Computed values

Within HSE06 on r²SCAN geometries, a Ga atom (bonded to 5 O; to 4 O without the defect; 2.56 Å from the defect) at an O vacancy (charge 0; the missing O was bonded to 2 Ga and 1 Zn; nearest metals Zn at 1.5 Å, Ga at 1.5 Å, Ga at 2.6 Å, In at 3.3 Å and In at 3.8 Å) in reduced-density amorphous InGaZnO4 (ρ = 5.24 g cm⁻³) (remark: such values missed their lab check; a learned potential made the glass; includes a lasting rearrangement of the glass) is found to have a ⁷¹Ga quadrupolar coupling constant C_Q of 19.1 MHz.

Si on N's site in wurtzite GaN (P63mc) (charge -1, no free-carrier scattering, 1e20 defects/cm³) was studied in HSE06 (partly with r²SCAN force constants) + T-matrix and Boltzmann transport (remark: the same calculation in r2SCAN missed its lab check on dopants that give free carriers; the change in the bonds probably reaches beyond the atoms calculated), where its average mass-only phonon-defect scattering rate at 1 THz equals 0.0017 ns⁻¹, its average mass-only phonon-defect scattering rate at 1.5 THz equals 0.0087 ns⁻¹, its average mass-only phonon-defect scattering rate at 2 THz equals 0.028 ns⁻¹, its average mass-only phonon-defect scattering rate at 3 THz equals 0.14 ns⁻¹, its average mass-only phonon-defect scattering rate at 4 THz equals 0.58 ns⁻¹ and its average mass-only phonon-defect scattering rate at 6 THz equals 0.82 ns⁻¹.

Within transition-state theory on optB88-vdW//r²SCAN+rVV10, tricarbonyl(trimethylenemethane)ruthenium adsorbed on Ru(0001), with a quarter layer of O in hcp hollows (2×2) (1.01 nm² cell) (remark: not checked against measurements) is found to have an Arrhenius activation energy for molecular desorption (250 °C) of 2.46 eV, a log10 of the rate constant for non-dissociative desorption in s⁻¹ at 150 °C of -8.6, a log10 of the rate constant for non-dissociative desorption in s⁻¹ at 250 °C of -3.0, a log10 of the rate constant for non-dissociative desorption in s⁻¹ at 350 °C of 0.8 and a log10 of the rate constant for non-dissociative desorption in s⁻¹ at 450 °C of 3.5.

Within PBEsol on rescaled r²SCAN geometries, a substrate-free layer, 0.64 nm thick, parallel to the (110) plane of cubic AlIr (Pm-3m, cubic) (3 layers of atoms, upper face decorated with ordered fluorine adatoms (7.9 nm⁻²), J ∥ [001], T = 300 K) (remark: not checked against measurements) is found to have a ballistic-limit G/W (chemical potential shift Δμ = -0.2 eV) of 7.06 G₀/nm, a ballistic-limit G/W (chemical potential shift Δμ = -0.1 eV) of 7.39 G₀/nm, a ballistic-limit G/W (chemical potential shift Δμ = +0.1 eV) of 6.54 G₀/nm and a ballistic-limit G/W (chemical potential shift Δμ = +0.2 eV) of 6.34 G₀/nm.